First-principles data

With r2SCAN, we obtain for GaIn5As6 in Pmm2 (remark: doubtful: the gap is so narrow that the bands may be crossed or inverted) a calculated E_gap of 0.1 eV.